When an unsupported 6-cation-layer (001) slab cleaved from ferroelectric o-HfO2 (Pca21) (polar axis [001], 1×2 slab with 2 OH⁻ added to the positively poled face and 2 H⁺ to the negatively poled face, 2 Hf replaced by Lu and 1 O removed per 52 Å² cell, Lu in the outermost cation layer of the positively poled face) is calculated with r2SCAN+rVV10 (remark: not checked against measurements; includes a lasting rearrangement of the host), the dopant-induced mean bond-vector change of cation layer 1 (layers counted from the polarization's positive face) is 0.54 Å, the dopant-induced mean bond-vector change of cation layer 2 (layers counted from the polarization's positive face) is 0.18 Å, the dopant-induced mean bond-vector change of cation layer 3 (layers counted from the polarization's positive face) is 0.05 Å, the dopant-induced mean bond-vector change of cation layer 4 (layers counted from the polarization's positive face) is 0.02 Å, the dopant-induced mean bond-vector change of cation layer 5 (layers counted from the polarization's positive face) is 0.01 Å and the dopant-induced mean bond-vector change of cation layer 6 (layers counted from the polarization's positive face) is 0.01 Å.